First-principles data

compound  space group  case  theory  result
NaSbF6  Fm-3m  (100) face  r2SCAN  surface formation energy 0.1 J m-2
uranium titanium carbide U2TiC2  Pm  -  r2SCAN  enthalpy of formation -0.5 eV atom⁻¹
strontium yttrium nickel oxide SrY2NiO5  Pna2_1  -  r²SCAN+U  volume 13 Å3/atom
wurtzite LiBr  -  -  r²SCAN+rVV10  magnetization M 0.0 μ_B/atom
NiMnTi2O6  R3  -  r²SCAN+U  shear modulus μ 78 GPa; elastic modulus 205 GPa
Zr8N9  Cmcm  -  r2SCAN  volume 12 Å3/atom
Mn16Be8AlSi23  P4mm  (100) surface, no spin  r2SCAN  surface formation energy 2.1 J m-2
titanium ruthenium boride TiRu3B2  Pnma  -  r2SCAN  enthalpy of formation -0.5 eV atom⁻¹
K5NaHg3PbSn2  Amm2  (010) face  r²SCAN+rVV10  E_vac − E_VBM 2.1 eV
chromium iridium selenide Cr2IrSe5  P2_1/m  -  r²SCAN+rVV10  enthalpy of formation -0.6 eV atom⁻¹
LaTiN2  P4/nmm  (101) surface  r2SCAN  surface formation energy 1.3 J m-2
thulium sulfide Tm2S3  C2/m  -  r2SCAN  enthalpy of formation -2.4 eV atom⁻¹